tetragonal O8SiTa2Zr in P-4m2, #115 by PBE -> volume 10.8 Å3/atom
trigonal AuCu2Sn3 in P-3m1, #164 by LDA (VWN) -> density of states within about 0.4 eV of the Fermi energy 0.327 states/eV per atom